crystal  system  functional  vertical ionization energy [eV]  adiabatic IP [eV]
gaseous BMe2Et  name: ethyldimethylborane  CCSD(T)//ωB97X-D3(BJ)  10.53  9.44